First-principles data

Ti4O7 (P-1)
functional: revTPSS
formation enthalpy: -3.02 eV per atom
lab value: formation enthalpy = -3389.6 kJ/mol (298 K)

cadmium monoxide (Fm-3m, #225)
functional: revTPSS
formation enthalpy: -1.07 eV per atom
lab value: formation enthalpy = -258.2 kJ/mol, or -1.338 eV/atom (monteponite)

rhombohedral titanous fluoride
functional: PBE
formation enthalpy: -3.34 eV per atom
lab value: formation enthalpy = -1436.2 kJ/mol (298 K)

manganese germanium phosphide chalcopyrite
functional: PBE
formation enthalpy: -0.09 eV per atom